Simulation summary

r2SCAN predicts that Y5Pt3 (space group P63/mcm) has a formation energy of -1.05 eV per atom.
r2SCAN predicts that intermetallic MgPd$_2$Ag (space group I4/mmm, #139) has a rigidity modulus of 38 GPa and an elastic modulus of 104 GPa.
r2SCAN+rVV10 gives Hg$_2$SnSiP$_4$ (space group I-4, #82) a rigidity modulus of 37 GPa and an elastic modulus of 96 GPa.
PBEsol predicts that intermetallic Ni$_3$Cu$_2$Al (space group P-3m1, #164) has a mean E$_{vac}$ for a set of vacancies of 1.69 eV.